First-principles data

According to DFT-PBE, ordered W<sub>0.25</sub>Mo<sub>0.75</sub>N in Cmce, no. 64 (remark: doubtful: the cells may differ in a second way, such as a distortion that only some of them made, so their differences needn't come from the stated change) has a mean atomic volume of 10.1 Å3/atom.

At the DFT-PBEsol level, zinc-blende SiGe in F-43m shows a mean atomic volume of 21.5 Å3/atom.

According to PET-OMat-S (machine-learned potential), ordered AlP<sub>0.4</sub>As<sub>0.6</sub> in R3m, no. 160 ((0001)-plane biaxial strain: +0.5%) has a mean atomic volume of 22.6 Å3/atom.

At the DFT (LDA) level, InAlNSb in R3m (at 4 GPa) shows a mean atomic volume of 19.8 Å3/atom.

According to DFT-PBEsol, the zirconium molybdenum phosphide ZrMoP in P-62m, no. 189 ((0001)-plane biaxial strain: -0.8%) has a mean atomic volume of 15.4 Å3/atom.

According to DFT-PBE, RuNi intermetallic in Pm-3m, no. 221 has a mean atomic volume of 12.4 Å3/atom.

At the PET-OMAD-S (machine-learned potential) level, In4PN3 in P-43m shows a mean atomic volume of 17.7 Å3/atom.

According to PET-OMAD-S (machine-learned potential), MoNb<sub>5</sub>C<sub>3</sub>B<sub>3</sub> in P3m1, no. 156 (pressure: 2.5 GPa) has a mean atomic volume of 11.2 Å3/atom.